clean Ir(111), ordered monolayer of the phosphonic acid C11H25O3P (R-PO(OH)2 → RPO3H* + ½ H2, R = undecyl), 5.24 molecules/nm², 1 per cell
functional: optB88-vdW on rev-vdW-DF2 geometries
remark: this kind of calculation missed its lab check; such changes were mostly too negative; noisy by about 0.05 eV
coating-induced work function change: -2.60 eV